Calculated properties

Al at an Mo site in a-Mo$_{2}$C, averaged over sites by PBEsol on r2SCAN geometries (remark: not checked against measurements; a learned potential made the glass; sites were chosen for an easy hop of the host's atom) => solute–vacancy binding energy for an adjacent Mo vacancy (positive = attraction) 0.25 eV, vacancy exchange barrier with a neighboring Mo vacancy 0.32 eV, ΔE$_{a}$ vs Mo self-diffusion, vacancy hop (barrier difference − binding) -0.98 eV
Ir on Mo's site in amorphous Mo2C, mean over sites by PBEsol on r2SCAN geometries (remark: not checked against measurements; a learned potential made the glass; some hops differ from the host atom's; sites were chosen for an easy hop of the host's atom) => solute–vacancy binding energy for an adjacent Mo vacancy (positive = attraction) 0.19 eV, ΔE$_{a}$ vs Mo self-diffusion, vacancy hop (barrier difference − binding) -0.15 eV